amorphous Fe83B17 | DFT-r2SCAN (remark: a learned potential made the glass) | harmonic heat capacity at 500 K 0.490 J/g·K | harmonic heat capacity at 600 K 0.498 J/g·K
amorphous B66N26C8 (mass density 3.087 g cm⁻³) | r²SCAN+rVV10 (remark: a learned potential made the glass; the glass is under strong stress; this method failed its lab check; its conductivities tend to be low) | 600 K thermal conductivity by the Allen-Feldman (AF) method 3.26 W m⁻¹ K⁻¹
amorphous SiO2-Al2O3-CaO (molar ratio 69.8:18.3:11.8) | r²SCAN+rVV10 (remark: a learned potential made the glass) | mean Born effective charge (BEC) on aluminum atoms 2.66 e | mean Born effective charge (BEC) on calcium atoms 2.33 e | mean Born effective charge (BEC) on oxygen atoms -1.65 e | mean Born effective charge (BEC) on silicon atoms 3.10 e
amorphous Te61As39 | r²SCAN+D3 (remark: a learned potential made the glass) | formation energy per atom (ΔE_f) 0.113 eV/atom